RPBE on r2SCAN+rVV10 geometries gives single Mo atom on free-standing ML 1H-WS2 with one empty S column (remark: not checked against measurements; assumes that the spin changes freely) a cross-layer diffusion barrier starting at the landing site of 3.55 eV.
r2SCAN+rVV10 predicts that SiH4 adsorbed on Cu(100), with half a layer of Cl in fourfold hollows (c(2×2)) (molecular adsorbate, areal density 0.99 nm⁻²) has a nearest nonbonded approach of adsorbate Si to surface Cl of 3.57 angstrom and a largest Δr(Si–H) upon adsorption of 0.001 angstrom.
ωB97X-D3(BJ) predicts that the gas-phase ligand exchange Ni(CH2CHCH2)Cp + Al(CH3)3 → Ni(CH2CHCH2)(CH3) + Al(CH3)2Cp has a r(Ni–C) of the reacting bond in the first reactant of 2.08 angstrom, a Mayer bond order of the first reactant's reacting nickel–carbon bond of 1.74, a Hirshfeld partial charge on the Ni atom of the first reactant of 0.10 e, a second reactant's reacting Al–C bond length of 1.96 angstrom, an Al–C Mayer bond order in the second reactant (reacting bond) of 1.05 and a net atomic charge of Al in the second reactant from Hirshfeld analysis of 0.59 e.
r2SCAN on r2SCAN+rVV10 geometries gives reacted SiCl2 (turned into Cl2H2NSi (with NH2 from the slab, on Si)) on NH2/NH-terminated β-Si3N4(0001) with 6.0 NH2 nm⁻² and 6.0 NH nm⁻² (0.67 nm⁻² coverage) (remark: other products may be lower) a change in vacuum level on adsorption (after minus before) of 0.55 eV.
RPBE-D3(0) on r2SCAN+rVV10 geometries gives one H2O molecule on free-standing monolayer 1H-WS2 with two S vacancies, one in each face and as close as they can be (remark: r2SCAN+rVV10 missed its lab check on the few such cases measured; the molecule can also react with the sheet) a physical adsorption energy (negative = energetically favorable) of -0.273 eV.
PBEsol (partly with r2SCAN force constants) + T-matrix and Boltzmann transport predicts that an interstitial Si atom in diamond-cubic Ge in Fd-3m, #227 (neutral charge state, defect density 1×10²⁰ cm⁻³) (remark: the same calculation in r2SCAN missed its lab check; from a small supercell, whose images affect the defect strongly; the host's gap nearly or wholly closes in this functional) has a κ_lat at room temperature with defect-induced IFC changes alone (defect mass set to zero) of 28.0 W/mK.
r2SCAN+rVV10//rev-vdW-DF2 gives AlH2* → AlH* + H* on the Al-terminated RuAl(100) surface (remark: the same calculation in rev-vdW-DF2 missed its lab check) a transition-state energy relative to the adsorbed reactant of 1.06 eV.
HSE06 hybrid DFT gives Sn on Ga's site with added F near the interface of amorphous Al2O3 on amorphous InGaZnO4 (0.6 Å into the amorphous InGaZnO4 from interface 1) (remark: one site in one model) a net spin magnetic moment in charge state +1 of 1 μB and a Hirshfeld spin population of the most spin-polarized atom, O, charge state +1 of 0.83 μB.
rev-vdW-DF2 gives the Al-terminated NiAl(100) slab with N substituted at one Al site 2.9 Å below the surface (optimized geometry has N off its nominal site) (remark: this method missed its lab check on pure metals; run without spin, though it may be magnetic; a host atom moved far off its site; metastable, as a structure with a displaced host atom lies lower; reference state: run without spin, though it may be magnetic) a seg. energy (ref. like site at depth 5.7 Å, negative favors this site) of -1.27 eV.
scalar-relativistic r2SCAN predicts that an isolated neutral Ba–Ba atom pair (zero of energy at infinitely separated atoms, lowest electronic state obtained) (remark: not checked against measurements) has a two-body interaction energy at 0.35 Å separation of 10913.8 eV, a two-body interaction energy at 0.4 Å separation of 7529.5 eV, a two-body interaction energy at 0.45 Å separation of 5378.4 eV, a two-body interaction energy at 0.5 Å separation of 3838.7 eV, a two-body interaction energy at 0.6 Å separation of 2098.0 eV and a two-body interaction energy at 0.7 Å separation of 1279.4 eV.
harmonic transition-state theory on RPBE//rev-vdW-DF2 predicts that the decomposition of surface-bound CH3C(C)CH2 to surface-bound CH3C(C)CH and hydrogen adatom on Ru(10-11) has a log10(k_f/s⁻¹) at 200 °C of 11.2, a log10(k_f/s⁻¹) at 300 °C of 11.6, a log10(k_f/s⁻¹) at 400 °C of 11.9 and a 300 °C reverse rate constant per site at unit coverages, log10(k/s⁻¹) of 6.0.
DFT (PBEsol) gives the 180° domain boundary on (31-40) in wurtzite ZnO (kinked IDB*, kink spacing 3½ cells, migrating by kink motion, +4% biaxial strain perpendicular to the polar axis) (remark: not checked against measurements) a domain wall formation energy per unit area of 131.1 mJ/m², a domain-wall motion barrier per unit wall area of 32.9 mJ/m² and a difference in polarization between the domains on either side of the wall of 137.0 μC/cm².
r2SCAN meta-GGA gives an O atom (bonded to 2 In and 2 Zn at 1.93 to 2.18 Å) in amorphous InGaZnO4 of low density (5.24 g/cm³) (defect-free, quenched sample 8) (remark: such values missed their lab check; a learned potential made the glass; the sign means little, as η is near 1) a C_Q(¹⁷O) of -1.11 MHz and a quadrupolar asymmetry parameter η_Q of 0.97.
a collision-limit estimate on PBE0-D3(BJ) with Lindemann falloff predicts that the gas-phase reaction Ir(Me-amd)(CO)2 → Ir(CO)2 + Me-amd (Me-amd: N,N'-dimethylacetamidinate) (remark: not checked against measurements; spin-orbit coupling is treated only roughly) has a decadic logarithm of the maximum rate coefficient in s⁻¹ at 300 °C in 100 Pa of N2 of -18.5.
HSE06 on r2SCAN geometries gives an O atom (bonded to 1 In, 1 Ga and 1 Zn; 2.65 Å from the defect) at an O vacancy (charge +2; the missing O was bonded to 2 In and 2 Zn; nearest metals Zn at 2.0 Å, In at 2.4 Å, In at 2.4 Å, Zn at 3.0 Å and Ga at 3.4 Å) in amorphous oxide with a metal composition of In:Ga:Zn = 1:1:2 (remark: such values missed their lab check; a learned potential made the glass; includes a lasting rearrangement of the glass) a C_Q(¹⁷O) of 4.98 MHz.
r2SCAN+rVV10 gives one H2 molecule in AlN (amorphous) (most stable site in a single supercell, center 2.36 Å from the nearest unperturbed host atom, shortest guest–host distance d(H–N) = 2.20 Å, static) (remark: a learned potential made the glass; for the intact gas, which may also react with the glass) a q_Bader(molecule) of -0.09 e, a bond length of the molecule of 0.752 angstrom, a largest atomic displacement u_max (glass atoms only) of 0.08 angstrom and a host strain energy of 0.04 eV.